When Pt solute at the (10-12)[1-210] symmetrical tilt grain boundary in hcp Ru (1 solute atom per 0.69 nm²) is calculated with DFT (r2SCAN) (remark: only its sign was checked against measurements), the change in Griffith work of interfacial separation per solute atom (Rice-Wang, negative if embrittling), solute at the energetically preferred site on either fracture surface is -0.62 eV and the ΔW_sep per unit area with the solute on its preferred fracture surface, at the most stable site is -0.15 J/m².

We ran RPBE on Ti at the Σ13 (320)[001] symmetric tilt grain boundary in fcc Cu (one solute atom per 0.69 nm²) (remark: only its sign in r2SCAN was checked against measurements) and found that its Rice-Wang change in work of separation per solute atom, solute left in its as-cleaved position (negative if embrittling) is 0.95 eV.

We ran RPBE on S segregated at the Σ9 (114)[1-10] symmetric tilt grain boundary in bcc Mo (1 solute atom per 0.84 nm²) (remark: only its sign in r2SCAN was checked against measurements) and found that its change in Griffith work of interfacial separation per solute atom (Rice-Wang, negative if embrittling), solute at the energetically preferred site on either fracture surface is -2.06 eV.

We ran DFT (r2SCAN) on interstitial N at the coincidence interface of NiAl(110) with bcc Ta(110) (solute coverage 1 atom per 0.70 nm², 2:3 coincidence cell, 0° rotation, Ta strained 0.1% and 0.1%) (remark: this method missed its lab check; an idealized interface, with no sites tried inside the Ta; the conductor would break within itself first) and found that its ΔW_sep per solute atom (Rice-Wang), solute on the NiAl fracture surface, negative for embrittlement is 2.27 eV and its W_sep(segregated) − W_sep(clean) per unit area, solute on the NiAl fracture surface is 0.52 J/m².

We ran RPBE on Cl impurity at the Σ7 (321)[-111] symmetric tilt grain boundary of face-centered cubic Rh (1 solute atom per 0.81 nm²) (remark: only its sign in r2SCAN was checked against measurements) and found that its Rice-Wang change in work of separation per solute atom, solute left in its as-cleaved position (negative if embrittling) is -2.80 eV.

When θ-CuAl2 (101)[010] STGB with interstitial H (1 solute atom per 0.92 nm²) is calculated with RPBE (remark: not checked against measurements; a lower structure of the clean boundary exists), the Rice-Wang change in work of separation per solute atom, solute left in its as-cleaved position (negative if embrittling) is -0.12 eV.

When S substituting for Si at the coincidence interface of B20 CoSi(001) with two sheets of graphene (1 solute per 0.77 nm², 4:15 surface-cell coincidence, twist 15°, graphene strain 0.8% and -3%) is calculated with r²SCAN+rVV10 (remark: the same calculation in r2SCAN missed its lab check; an idealized interface, with no sites tried inside the graphene; may not be fully relaxed; the host has moments that may be an artifact; the interface was relaxed in a higher electronic state), the ΔW_sep per solute atom (Rice-Wang), solute on the CoSi fracture surface, negative for embrittlement is -0.06 eV and the W_sep(segregated) − W_sep(clean) per unit area, solute on the CoSi fracture surface is -0.01 J/m².

When manganese at the coincidence-lattice interface between the (001) faces of Cu and TiN (solute coverage 1 atom per 0.83 nm², 13:9 coincidence cell, 33.7° rotation, TiN strained 1.5% and 1.5%) is calculated with RPBE (remark: the same calculation in r2SCAN missed its lab check; an idealized interface, with no sites tried inside the TiN), the change in ideal work of separation per segregant atom, Rice-Wang thermodynamic model, segregant on the Cu fracture surface (negative if embrittling) is 0.57 eV.

We ran DFT (r2SCAN) on RuAl (CsCl prototype), Σ3 (112)[1-10] symmetric tilt grain boundary, W on Al site (1 solute atom per 0.87 nm²) (remark: not checked against measurements; the host has moments that may be an artifact) and found that its Rice-Wang change in work of separation per solute atom, solute left in its as-cleaved position (negative if embrittling) is 1.27 eV, its W_sep(segregated) − W_sep(clean), as-cleaved solute position is 0.23 J/m² and its free-surface segregation energy ΔE_seg^FS in RuAl, relative to the solute on a substitutional bulk site, with the solute where cleavage leaves it (negative = segregation favored) is 1.01 eV.